DFT results

- polar o-HfO2 with 3.12% of the cations replaced by Ba and 1.56% of the O sites left vacant as compensation, (001)-oriented film at 0% epitaxial strain, biaxial, one Hf31BaO63 special quasirandom structure, uniform switching through the Pbcm phase, oxygen ions passing through the cation planes: HSE06 on r²SCAN+rVV10 geometries computed band gap (at the transition state) 5.11 eV
- polar Pca2₁ phase of ZrO2 with 6.25 cat.% Ge, film constrained in plane to the (111) net of the polar phase, biaxially strained by 0%, own lowest-energy orientation, alloy modeled by one Zr30Ge2O64 SQS: DFT (PBEsol) (remark: not checked against measurements) computed band gap (counting any defect levels) 3.68 eV
- antipolar orthorhombic (Pbca) Hf0.5Zr0.5O2 doped with 6.25 cat.% Ga, charge-compensated by oxygen vacancies on 1.56% of the O sites, film constrained in plane to the (001) net of the polar phase, biaxially strained by +1%, own lowest-energy orientation, alloy modeled by one Hf15Zr15Ga2O63 SQS: HSE06 on r²SCAN+rVV10 geometries (remark: not checked against measurements) computed band gap (counting any defect levels) 5.24 eV
- cubic rocksalt (B1) AlN with zinc and titanium substituting 4.17% and 4.17% of the cations, respectively, unstressed, disorder represented by a single Al44Zn2Ti2N48 quasirandom cell: r²SCAN+rVV10 (remark: the same calculation in HSE06 missed its lab check) computed band gap (counting any defect levels) 1.92 eV
- polar Pca2₁ phase of ZrO2 with 6.25 cat.% Ti, film orientation (001), biaxial strain 0%, one Zr30Ti2O64 SQS, switching path: uniform, polar ↔ spacer layer swap: HSE06 on r²SCAN+rVV10 geometries computed band gap (at the transition state) 4.89 eV
- cadmium-doped tetragonal Hf0.5Zr0.5O2 (space group P42/nmc) with Cd on 9.38% of its cation sites and compensating vacancies on 4.69% of its O sites, unstressed, disorder represented by a single Zr15Hf14Cd3O61 quasirandom cell: r²SCAN+rVV10 (remark: not checked against measurements; the tetragonal cell is distorted, and is tetragonal only on average) computed band gap (counting any defect levels) 3.81 eV
- antipolar orthorhombic (Pbca) ZrO2 with Si on 3.12% of cation sites and uncompensated O vacancies on 3.12% of O sites, unstressed, disorder represented by a single Zr31SiO62 quasirandom cell: r²SCAN+rVV10 (remark: not checked against measurements) computed band gap (counting any defect levels) 1.40 eV
- antipolar orthorhombic (Pbca) Hf0.5Zr0.5O2 with Ce on 6.25% of the cation sites, clamped to the polar phase's (111) plane at -3% biaxial strain, in its own lowest orientation, one quasi-random Hf15Zr15Ce2O64 cell: DFT (PBEsol) (remark: not checked against measurements) computed band gap (counting any defect levels) 2.38 eV
- layered hexagonal (held flat) GaN with Gd on 8.33% of the cation sites, stress-free, one quasi-random Ga44Gd4N48 cell: DFT (r2SCAN) (remark: the same calculation in HSE06 missed its lab check; 4f levels left out) computed band gap (counting any defect levels) 1.70 eV
- Al0.75Sc0.25N, layered hexagonal, buckling suppressed by constraint, Y dopant on 8.33% of cation sites, pinned to the wurtzite polymorph's (0001) surface mesh, biaxial in-plane strain of +2%, cation disorder from a single Al32Sc12Y4N48 SQS: DFT (PBEsol) (remark: the same calculation in HSE06 missed its lab check) computed band gap (counting any defect levels) 1.42 eV
- tetragonal (P42/nmc) HfO2 with La on 3.12% of the cation sites and F on 1.56% of the anion sites, stress-free, one quasi-random Hf31LaO63F cell: HSE06 on r²SCAN+rVV10 geometries (remark: not checked against measurements) computed band gap (counting any defect levels) 6.18 eV
- anatase polymorph of TiO2, (100) film coherently strained by -2% in plane, Imma space group: DD-PBE0 on r²SCAN+rVV10 geometries (remark: not checked against measurements) computed band gap 3.48 eV
- polar o-ZrO2 with 6.25% of the cations replaced by Y and 1.56% of the O sites left vacant as compensation, film constrained in plane to the (001) net of the polar phase, biaxially strained by +3%, own lowest-energy orientation, alloy modeled by one Zr30Y2O63 SQS: DFT (PBEsol) (remark: not checked against measurements) computed band gap (counting any defect levels) 3.42 eV
- rutile cell of 8 TiO2 formula units in which germanium replaces 7 of the titanium atoms, one quasi-random cell, stress-free, space group Immm: HSE06 on r²SCAN+rVV10 geometries (remark: not checked against measurements) computed band gap 3.86 eV
- rutile TiO2 with 1 Ca for Ti and 2 interstitial H in 16 formula units, lowest arrangement found, stress-free, space group P1: r²SCAN+rVV10 (remark: not checked against measurements; the rutile cell can't hold a distortion that may lower it) computed band gap 2.39 eV
- wurtzite GaN with Y on 8.33% of the cation sites, (0001) film at 0% biaxial strain, one quasi-random Ga44Y4N48 cell: HSE06 on r²SCAN+rVV10 geometries (remark: this method missed its lab check) computed band gap (counting any defect levels) 3.21 eV
- vacancy-compensated layered hexagonal Al0.75Sc0.25N (buckling fixed at zero, 12.5 cation% Be, 4.17% of N sites vacant), unstressed, disorder represented by a single Al30Sc12Be6N46 quasirandom cell: r²SCAN+rVV10 (remark: the same calculation in HSE06 missed its lab check) computed band gap (counting any defect levels) 1.86 eV
- polar o-Hf0.5Zr0.5O2 with 6.25% of the cations replaced by Y and 1.56% of the O sites left vacant as compensation, uniform switching through the tetragonal structure, (001) film, ε_biax = -1%, one quasirandom Hf15Zr15Y2O63 cell: HSE06 on r²SCAN+rVV10 geometries computed band gap (at the transition state) 5.31 eV
- orthorhombic dysprosium aluminate: DD-PBE0 on r²SCAN+rVV10 geometries (remark: 4f levels left out) computed band gap 8.09 eV
- In and La co-doped wurtzite AlN (12.5% and 12.5% of cation sites, respectively), unstressed, disorder represented by a single Al36In6La6N48 quasirandom cell: DFT (r2SCAN) (remark: the same calculation in HSE06 missed its lab check) computed band gap (counting any defect levels) 2.53 eV
- B3 (zinc blende) AlN substitutionally doped with 4.17 cation% Mg and 4.17 anion% O, unstressed, disorder represented by a single Al46Mg2N46O2 quasirandom cell: HSE06 on r²SCAN+rVV10 geometries (remark: this method missed its lab check) computed band gap (counting any defect levels) 4.34 eV
- Zr-substituted perovskite SrTiO3 (4 Zr on Ti sites per 8 formula units), one quasi-random cell, stress-free, space group Cc: DFT-LDA (remark: not checked against measurements) computed band gap 2.56 eV
- polar orthorhombic (Pca21) HfO2 with Y on 6.25% of the cation sites, Ti on 3.12% of the cation sites and compensating vacancies on 1.56% of the O sites, stress-free, one quasi-random Hf29Y2TiO63 cell, uniform polarization reversal with oxygen crossing the cation planes, through Pbcm: HSE06 on r²SCAN+rVV10 geometries computed band gap (at the transition state) 4.52 eV
- stack of α-In2Se3-type Ga2Se3 (fourfold side down), α-In2Se3-type Ga2Se3 (fourfold side up) and α-In2Se3-type Ga2Se3 (fourfold side up) (bottom to top) in AbBcA BaCcB CbAaC stacking, anion positions in capital letters, lowest atomic plane first: HSE06 on r²SCAN+rVV10 geometries (remark: not checked against measurements) computed band gap 0.55 eV